{"compound": "Se", "space_group": "No. 148", "method": "rVV10", "relative total energy (P3121 phase taken as zero) [meV/atom]": 50.52}